Formula & Space group & System & Method & Remark & Mean electron effective mass [electron masses] & observed \\
\hline
LaYCl$_6$ & P$\bar{6}$, No. 174 & - & DFT-r2SCAN & - & 2.51 & - \\
Mg2SnS3 & Immm & - & DFT-PBEsol & - & 0.39 & - \\
GeSi$_2$N$_4$ & P2$_1$/m, No. 11 & - & DFT-PBEsol & - & 0.42 & - \\
LiSbO2 & P4mm & sheet, 3 layers & DFT (LDA) & - & 0.37 & - \\
cubic CdS & F$\bar{4}$3m, No. 216 & - & r2SCAN+D3(BJ) & - & 0.15 & CdS (phase not stated): electron mass = 0.204 m_e (300 K, zincblende and wurtzite not distinguished) \\
Sc$_4$AlInN$_6$ & Cmmm, No. 65 & - & DFT-PBE & doubtful & 0.28 & - \\
InGa2Al3P6 & P31m & - & PBE+D3(BJ) & doubtful & 0.32 & - \\
ZnCd$_5$S$_2$Se$_4$ & R3, No. 146 & - & DFT-PBEsol & - & 0.08 & - \\